{"compound": "NdOs4P12", "space_group": "Im-3", "method": "HSE06", "mean density of states in a window of roughly ±0.4 eV centred on EF [states/eV per atom]": 0.264, "spin polarization near the Fermi level [%]": -0.87, "max. atomic spin moment ms [μB]": 2.884}